r²SCAN predicts that Ag on Ru's site in amorphous Ru72B28 (mean over sites) (remark: not checked against measurements; a learned potential made the glass; only 2 sites gave a value; sites were chosen for an easy hop of the host's atom) has a vacancy-mediated migration barrier into an adjacent Ru vacancy of 0.45 eV.

HSE06 on r2SCAN+rVV10 geometries gives a freestanding ZrO₂ membrane with (001) faces and 6 cation layers, derived from the polar oIII polymorph (Pca2_1) (polar axis c, with 1 × (O replaced by N on the positive face and O replaced by F on the negative face) per 27 Å² cell) (remark: not checked against measurements; rough, as the bare film leaves this phase) an energy change from the bare film (per pair of charges put on the faces, taking up HF and NH3 and giving off H2O, negative if favorable) of 2.483 eV.

rev-vdW-DF2 predicts that MoCl5 adsorbed on Si-terminated tetragonal MoSi2(112) precovered with 4.8 Cl per nm² (1.24 nm² cell) (remark: this method missed its lab check on clean surfaces; the surface itself rearranges; the layer rearranges into a higher form than its reference, and a lower one may exist; it may split as it lands) has an adsorption energy (negative values indicate binding) of -1.31 eV.

ωB97M-V/SMD//B3LYP-D4 with no outer waters gives [Fe(C₆H₁₅NO₃)(H₂O)₅]3+ (solvent: water) (octahedral, sextet, ligand bound by 1 alcohol O, protonated at alcohol O ×2 and amine N; ligand, in any protonation state: triethanolamine) a HOMO energy of -10.677 eV, an ε_LUMO (orbital may be diffuse) of -1.362 eV, a ΔG_solv (implicit solvent) of -1588.5 kJ/mol and a dipole moment relative to the centre of mass of 2.66 D.

r2SCAN+rVV10 gives Pb_1 on Rh(110) (remark: this method missed its lab check on barriers; the slab's magnetism may be an artefact) a lowest hopping diffusion barrier of 0.314 eV, a hopping barrier in the direction with the second-lowest diffusion barrier of 1.099 eV and an adatom–substrate atom exchange barrier of 0.922 eV.

LAK with a full core hole on r2SCAN geometries gives an O atom (of a hydroxyl; neighbours Zn at 2.03 Å (which has 4 O), Zn at 2.11 Å (5 O), In at 2.18 Å (6 O); H at 0.983 Å; 0.98 Å from the defect) at interstitial H (charge +1; as a hydroxyl; nearest metals In at 2.5 Å, Zn at 2.5 Å, Zn at 2.5 Å, Ga at 2.9 Å and In at 3.2 Å) in non-crystalline In–Ga–Zn oxide with [In]:[Ga]:[Zn] = 1:1:2 (1 eV broadening, energy scale calibrated to ZnO's measured peak) (remark: such values missed their lab check; a learned potential made the glass) an oxygen K-edge XAS onset (0.25 Mb cross-section threshold) of 533.84 eV, an O K-edge absorption centroid position in the 528–548 eV window of 539.15 eV and an energy of the sole O K-edge XANES peak of 536.0 eV.

rev-vdW-DF2 gives Ni(iPr-amd)2 adsorbed on Al/Ni-terminated NiAl(110) precovered with 0.6 iPr-amd per nm² (1.64 nm² cell, iPr-amd: N,N'-diisopropylacetamidinate) (remark: the layer rearranges into a higher form than its reference, and a lower one may exist) a total net Bader charge summed over the adsorbate atoms of -1.21 e and a change in surface work function after adsorption of -0.62 eV.

r²SCAN gives a Zn atom (bonded to 4 O; 3.63 Å from the defect) at an O vacancy (charge +2; the missing O was bonded to 2 Ga and 1 Zn; nearest metals Zn at 2.8 Å, Ga at 2.9 Å, Ga at 3.0 Å, Zn at 3.0 Å and Ga at 3.3 Å) in amorphous Ga-Zn oxide (Ga:Zn = 1:2) (remark: such values missed their lab check; a learned potential made the glass; includes a lasting rearrangement of the glass) a ⁶⁷Zn NQCC (C_Q) of 22.5 MHz and a quadrupolar asymmetry of 0.58.

r2SCAN+rVV10 predicts that the reaction O-H* + SiH3(NiPr2) → O-SiH3* + HNiPr2 (first ligand exchange) on hydroxylated cubic bixbyite Y₂O₃(111) with 3.1 bridging OH groups per nm² (1.94 nm² cell) (remark: not checked against measurements) has an adsorption energy before reaction, E(adsorbed) − E(separated) of -1.36 eV, a reaction energy ΔE, separated reactants → separated products of -0.19 eV, a reaction energy from separated reactants to separated products, best site found of -1.02 eV, a reaction energy excluding product desorption (separated reactants to adsorbed products) of -0.99 eV and a desorption energy of the volatile product of 0.81 eV.

LAK on r2SCAN geometries gives an O atom (bonded to 3 Ga; 2.79 Å from the defect) at an O vacancy (charge 0; the missing O was bonded to 4 Ga; nearest metals Ga at 1.2 Å, Ga at 1.7 Å, Ga at 2.2 Å, Ga at 2.5 Å and Ga at 3.5 Å) in amorphous-phase Ga₂O₃ (remark: such values missed their lab check; a learned potential made the glass) a C_Q (e²qQ/h) of ¹⁷O of 5.32 MHz.

ωB97X-D3(BJ) predicts that gaseous Fe(chd)(CO)3⁺ (doublet, cation of: tricarbonyl(1,3-cyclohexadiene)iron) has a zero-point energy correction of 4.142 eV.

r²SCAN predicts that cleavage along the (0001) plane of IrAl₃ (P6₃/mmc, hexagonal) (Na3As-type structure, cut between atomic planes 1.24 Å apart, with Al outermost on both sides) (remark: r2SCAN probably overstates the clean faces' magnetism) has a traction at a rigid opening displacement of 0.15 Å of 13.4 GPa, a traction at a rigid opening displacement of 0.3 Å of 20.3 GPa, a traction at a rigid opening displacement of 0.45 Å of 23.4 GPa, a traction at a rigid opening displacement of 0.56 Å of 24.0 GPa, a traction at a rigid opening displacement of 0.6 Å of 24.0 GPa and a traction at a rigid opening displacement of 0.8 Å of 21.9 GPa.

harmonic transition-state theory on rev-vdW-DF2 predicts that the reaction Ir(EtCp)(CO)2* → Ir(cyclo[C(CHCH3)CHCHCHCH])(CO)2* + H* on Ir(111) precovered with 7.4 O per nm² (1.61 nm² cell) (remark: this method missed its lab check on clean surfaces' barriers; may be too fast, as any rise to the separated fragments isn't counted) has a lg(k_fwd/s⁻¹) at 200 °C of 4.3, a lg(k_fwd/s⁻¹) at 300 °C of 5.8, a lg(k_fwd/s⁻¹) at 400 °C of 6.8 and a log10 of the reactive sticking coefficient at 300 °C, neglecting site blocking by the layer of 0.0.

r²SCAN predicts that α-Ga2O3 (R-3c) with Cl on 2.08% of the O sites (1.3×10²¹ cm⁻³) (periodic array of neutral dopants, at the undoped r2SCAN lattice, no spin-orbit coupling) (remark: the same calculation in HSE06 missed its lab check) has a computed E_g(charged) − E_g(neutral) for the undoped host with as many extra electrons in jellium of -0.018 eV, an optical mass of the pristine host at the same free-electron density with compensating jellium of 0.437 m0 and a Drude plasma frequency of the pristine host with the same electron concentration and a uniform compensating background of 2.02 eV.

r2SCAN with a full core hole predicts that an O atom (neighbours Zn at 1.91 Å (which has 3 O), Ga at 1.93 Å (4 O), Zn at 2.12 Å (4 O), In at 2.26 Å (5 O); 2.48 Å from the defect) at an O vacancy (charge +2; the missing O was bonded to 2 In and 1 Zn; nearest metals In at 2.2 Å, In at 2.4 Å, Zn at 2.6 Å, Zn at 3.7 Å and Zn at 3.7 Å) in low-density non-crystalline InGaZnO₄ (mass density 5.53 g/cm³) (remark: such values missed their lab check; a learned potential made the glass) has a chemical shift of the O K absorption edge onset vs. the same atom with the defect absent of -0.28 eV and a defect-induced shift of the same atom's O K-edge absorption centroid of -0.31 eV.

HISS gives near-interface oxygen vacancy in a-Y₂O₃/a-SiO₂ (0.2 Å into the amorphous SiO2 from interface 1, at a site bonded to 2 Si + 1 Y) (remark: one site in one model; a metastable level in HSE06; not converged with the cell's size; the same calculation in HSE06 missed its lab check) a +2/+1 trap level above the valence band edge of amorphous Y₂O₃ of 2.57 eV.

DD-PBE0 on HSE06 geometries predicts that hafnium substituting for aluminum paired with titanium substituting for aluminum in AlN (charge +1, spin 1/2, about Cs symmetry, nucleus: Ti with 4 N at 1.94 to 2.08 Å, part of the defect and with the most spin) has a net spin within the atom's Voronoi cell of 0.821 electrons.

r2SCAN on r2SCAN+rVV10 geometries predicts that 2H-WS₂ (P63/mmc) with 6.25% of the S atoms replaced by I (2.3×10²¹ cm⁻³) (bulk layered crystal, periodic array of neutral dopants, at the undoped r2SCAN+rVV10 lattice, no spin-orbit coupling) (remark: the same calculation in HSE06 missed its lab check; the sampled k-points may miss some valleys) has an electron optical effective mass of 0.603 m0 and a Drude plasma frequency of 2.29 eV.

LAK on r2SCAN geometries predicts that CdTe (F-43m) with As replacing 3.12% of the Te atoms (4.5×10²⁰ cm⁻³) (periodic array of neutral dopants, at the undoped r2SCAN+rVV10 lattice, no spin-orbit coupling) (remark: the same calculation in HSE06 missed its lab check) has a computed E_g(doped) − E_g(undoped), taken between host-like band edges of -0.059 eV.

harmonic transition-state theory on rev-vdW-DF2 predicts that RuF₅* dissociation to RuF₄* + F* on C₂H₅/Ru(0001) with 4.9 C₂H₅ species/nm² (1.02 nm² cell) (remark: this method missed its lab check on clean surfaces' barriers; the layer has a lower arrangement that the search missed; the search may have missed a lower arrangement of the layer; any barrier to entering the layer is left out; may be too fast, as any rise to the separated fragments isn't counted; further bonds break past the saddle) has a log10 of the reactive sticking coefficient at 300 °C, neglecting site blocking by the layer of 0.0.

PBEsol on HSE06 geometries gives nitrogen substituting for oxygen paired with tantalum substituting for hafnium in ordered Hf₀.₅Zr₀.₅O₂ (Pc, monoclinic) (polar orthorhombic phase, Hf and Zr in alternate (001) planes, charge +1, spin 1/2, on the O site with 2 Hf and 1 Zr at a mean 2.11 Å, about C1 symmetry, nucleus: O with 2 Zr at 2.03 to 2.15 Å and 1 Hf at 2.14 Å, 2.86 Å from the atom with the most spin) (remark: this charge is never the stable one) an a_iso(¹⁷O) of -6.10 MHz, an electron–nuclear dipolar coupling constant T for ¹⁷O (A∥ = A_iso + 2T) of -3.85 MHz, a ¹⁷O quadrupolar coupling constant C_Q of 1.62 MHz and a net spin within the atom's Voronoi cell of 0.023 electrons.

r²SCAN predicts that a Ga atom (bonded to 4 O and 1 H; to 4 O without the defect; 1.65 Å from the defect) at interstitial H (charge -1; as H on metal; nearest metals Ga at 1.6 Å, Ga at 1.6 Å, Ga at 2.9 Å, Ga at 3.0 Å and Ga at 3.3 Å) in a-Ga-Zn-O (cation ratio Ga:Zn = 5:1) (remark: not checked against measurements; a learned potential made the glass; usually not the lowest form at this charge; without the cell's charged background, about 0.2 eV higher per unit of positive charge; with the core hole its sign may differ) has an initial-state ΔBE(Ga 1s) vs. the Ga mean in the defect-free film of -0.01 eV and a Ga 1s binding energy shift in the initial-state approximation, relative to the same atom without the defect of -0.28 eV.

ωB97M-V/C-PCM//B3LYP-D4 predicts that the aqueous cleavage of the Ge-Ge bond of GeH2-Ge on an edge of a ten-atom cage cut from germanium and capped with H, as on a (100) face (a cluster model of germanium) by water (3 further explicit waters, in pure water, direct path with no adduct) (remark: this method missed its lab check; rough, as its top isn't a saddle; ωB97M-V's barriers for Ge and SiGe are far above those from measured etch rates) has a ΔG‡(25 °C, largest rise from reactants or any earlier minimum) of 174.3 kJ/mol and a base-10 logarithm of the per-bond Eyring rate (s⁻¹) in neat water at 25 °C of -17.8.

TASK gives H_i near the SiO₂/Si(001) interface in model 2 (7.0 Å into the Si from interface 2, bonded to 2 Si at charge +1, bonded to 1 Si at charge -1) (remark: one site in one model; its depth differs with its charge; the same calculation in HSE06 missed its lab check) an E_t − E_v (+1/-1), Si of 0.62 eV.